First-principles data

- near-interfacial H_i defect in an a-HfO2/a-SiO2 stack, 2.5 Å inside a-SiO2 from interface 2, coordinated by 1 O (q = +1) or 1 Si (q = -1): r2SCAN (remark: one site in one model; includes a wider rearrangement of the stack; not converged with the cell's size; the same calculation in HSE06 missed its lab check) (+1/-1) charge transition level above the VBM of amorphous HfO2 2.79 eV
- an O vacancy near the interface of amorphous HfO2 on amorphous Al2O3, 4.1 Å into the amorphous HfO2 from interface 2, at a site bonded to 3 Hf: HISS (remark: one site in one model; the glass itself may hold the carrier; a lower structure may be missing; the same calculation in HSE06 missed its lab check) (+2/+1) charge transition level above the VBM of amorphous HfO2 5.42 eV